First-principles data

When the (11-20) surface of CoNi4Cu3 [P3m1] (4.9 Å film) is calculated with HSE06, the net spin moment is 0.66 μ_B/atom.

When Ti replacing Ge in stannite CZGSe (1/4 substitution) is calculated with PBEsol, the substitutional energy is -1.70 eV.

We ran HSE06 on Sc replacing W in inverse trirutile WV2O6 (1/4 substitution) and found that its DOS near EF (about ±0.4 eV) is 0.002 states/eV per atom, its total spin magnetic moment of the cell is 13 Bohr magnetons and its largest atomic spin magnetic moment is 1.637 Bohr magnetons.

We ran r2SCAN on monoclinic CsRb3Pd2Se4 [Cm, monoclinic] and found that its effective mass of electrons is 0.78 m0.

When As replacing P in cubic Sr3MgP [Pm-3m, cubic] (1/8 substitution) is calculated with HSE06, the substitutional energy is 0.01 eV.

We ran PBEsol on neutral interstitial H in monoclinic Sc5In2AlN8 [P2/m, monoclinic] (32-atom cell, μi = μi(pure element)) and found that its E_form is 1.15 eV.

We ran r2SCAN on As replacing Ge (4-fold site) in tetragonal Ca2Ir4InGe3 [P-4m2, tetragonal] (16.7% As-doped) and found that its DOS near EF (about ±0.4 eV) is 0.418 states/eV per atom.

We ran r2SCAN on a neutral Zr vacancy in tetragonal Y3ZrRh4 [P4/mmm, tetragonal] (32-atom supercell) and found that its DOS near EF (about ±0.4 eV) is 0.478 states/eV per atom.

We ran PBEsol on tetragonal LaNb2Al4 [I4/mmm, tetragonal] and found that its bulk modulus K is 108 GPa.

When the (110) tetragonal GaAlSb2 surface [I-42d, tetragonal] (thickness t = 13.0 Å) is calculated with HSE06, the calculated band gap is 1.17 eV.

When cubic K2LiAlH6 [Fm-3m, cubic] is calculated with HSE06, the calculated largest gap near EF is 3.527 eV and the calculated energy gap between occupied and unoccupied states is 3.527 eV.

We ran HSE06 on a (001)-oriented surface of orthorhombic Gd2Te3 (gadolinium(III) telluride) [Pnma, orthorhombic] (thickness t = 11.6 Å) and found that its IP is 4.82 eV.

We ran r2SCAN on P replacing O (site 2 of 3) in orthorhombic GeO2 (germanium oxide) [Ama2, orthorhombic] (1/24 substitution) and found that its substitutional energy is 4.14 eV.

We ran rVV10 on a sheet of UO2F2 [R-3m] (1 layer) and found that its energy of cleavage is 0.24 J/m^2.

When neutral interstitial Li in rhombohedral Li2ReO3 [R-3c, rhombohedral] (48-atom cell, μi = μi(pure element)) is calculated with PET-OMat-S (machine-learned potential), the E_form is 1.19 eV.

When rhombohedral IrPt3Sb8 [R-3, rhombohedral] is calculated with PET-MAD-S 1.6 (machine-learned potential), the formation energy per atom is -0.51 eV per atom.

We ran r2SCAN+D4 on a sheet of monoclinic B2S2O9 [C2, monoclinic] (1-layer slab) and found that its EA is 1.93 eV.

When orthorhombic Ca2PF [Pmmn, orthorhombic] is calculated with MGGAC, the calculated band gap is 1.84 eV.

We ran vdW-DF2 on monoclinic Cd4Zn3SeS6 [C2, monoclinic] (near configuration) and found that its calculated largest gap near EF is 1.020 eV and its calculated energy gap between occupied and unoccupied states is 1.020 eV.

We ran GFN1-xTB (tight binding) on S substituting for Ge (site 1 of 2) in 4H-Ge [P63/mmc] (1 in 32) and found that its calculated energy gap between occupied and unoccupied states is 0.000 eV.

We ran HSEsol on the (100) orthorhombic K2CuVS4 surface [Fddd, orthorhombic] (thickness t = 5.3 Å) and found that its IP is 4.27 eV.

We ran PBEsol on Pt replacing Ir in A15 V3Ir [Pm-3n, cubic] (1/8 substitution) and found that its DOS near EF (about ±0.4 eV) is 0.861 states/eV per atom.

We ran r2SCAN on the (110) tetragonal Fe3Co2 surface [P4/mmm, tetragonal] (thickness t = 5.9 Å) and found that its WF is 4.89 eV.

When trigonal Ti3MoRh2 [P-3m1, trigonal] is calculated with r2SCAN+SOC, the DOS near EF (about ±0.4 eV) is 0.479 states/eV per atom.